Hf₀.₅Zr₀.₅O₂:(Y,Ta) in the polar Pca2₁ phase, on 6.25% and 6.25% of cation sites respectively, cell and ions relaxed to zero stress, single Hf₁₄Zr₁₄Y₂Ta₂O₆₄ SQS cell
functional: DFT (r2SCAN)
mean static k value at fixed strain: 24.3
ε11^S (static, a = long axis): 21.0
static dielectric constant along b at fixed strain: 26.7
static k value along the polar c axis at fixed strain: 25.2

gas-phase DEA channel BF₃(thf) + e⁻ → BF₂(thf)⁻ (weakly bound fragment complex) + F, thf: tetrahydrofuran
functional: PBE0-D3(BJ)//ωB97X-D3(BJ)
remark: not checked against measurements
Eth (thermochemical, 0 K): 6.49 eV

polar orthorhombic (Pca21) ZrO₂ with Ga on 6.25% of the cation sites and compensating vacancies on 1.56% of the O sites, (001)-oriented film, ε = -1% (biaxial), one Zr₃₀Ga₂O₆₃ special quasirandom structure, monodomain, x1 along the long cell axis, x3 along P referenced to fluorite
functional: DFT (PBEsol)
remark: not checked against measurements
C44: 66 GPa
C55: 63 GPa
C66: 104 GPa

2H-MoSe₂ [P6₃/mmc, #194], Re atom occupying a Mo lattice site
functional: r2SCAN+rVV10
Q_Bader(Re), q = +1: 0.71 e
Q_Bader(Re), q = 0: 0.71 e
Q_Bader(Re), q = -1: 0.66 e

amorphous InGaZnO4 with 6.9 OH per nm², N atom (in C8H25N4Zr; bonded to 2 C and Zr; one of 2 alike) of reacted Zr(NMe2)4 (turned into C8H25N4Zr (with H from the slab, on Ga and O)), coverage 0.86 per nm²
functional: PBEsol ΔSCF on r2SCAN+rVV10 geometries
remark: not checked against measurements; one small patch, and a learned potential made the glass; the surface is metastable, as it has a lower form; other products may be lower
N 1s BE shift vs. N bonded to 2 C and Zr in TDMAZ vapor: -0.60 eV

AlN [P6₃mc, #186], wurtzite phase, under pure shear stress on the (112̄0) plane in the [0001] direction
functional: DFT (r2SCAN)
G (small strain): 124 GPa

gas-phase reaction WF5Cl → WF4Cl + F
functional: PBE0-D3(BJ)
reactant W-F distance to the leaving group: 1.839 Å
total Wiberg-Mayer bond order to the dissociating ligand: 0.78
reciprocal of the compliance constant of the bond that breaks: 484 N/m
net Bader charge on the leaving group in the reactant: -0.59 e
bond snapping energy (electronic, unrelaxed fragments): 532 kJ mol⁻¹

amorphous In-Ga-Zn oxide (In:Ga:Zn = 1:3:6), Zn atom (bonded to 3 O; to 4 O without the defect; 2.01 Å from the defect) at an O vacancy (charge 0; the missing O was bonded to 1 Ga and 3 Zn; nearest metals Zn at 1.4 Å, Zn at 1.6 Å, Zn at 2.0 Å, Ga at 2.5 Å and Zn at 2.9 Å)
functional: DFT (r2SCAN)
remark: not checked against measurements; a learned potential made the glass; with the core hole its sign may differ
Zn 1s binding energy shift without final-state effects, relative to the Zn average in the defect-free film: 0.18 eV
change in the atom's initial-state Zn 1s binding energy on introducing the defect: 0.84 eV